Computed values

According to r2SCAN+rVV10, an inhibitor layer of benzotriazole (bound by benzotriazole → C6H4N3* + ½ H2) on clean TiN(100) (1.78 nm² cell, 0.6 molecules per nm²) (remark: its electronic state is in doubt) has a mean length of the N-Ti bonds to the surface of 2.21 Å, a mean Bader charge of a molecule's largest adsorbed fragment of -0.80 e and a change in the cell's dipole moment from the uninhibited surface (positive if its positive end points outward) of -0.46 e Å. At the r2SCAN+rVV10 level, an inhibitor layer of aniline (bound by aniline → C6H6N* + H*) on bare C54-TiSi2(001) (1.57 nm² cell, 0.6 molecules per nm²) (remark: the slab has a lower form) shows a mean length of the N-Ti bonds to the surface of 2.04 Å, a mean Bader charge of a molecule's largest adsorbed fragment of -0.61 e and a change in the cell's dipole moment from the uninhibited surface (positive if its positive end points outward) of 0.10 e Å.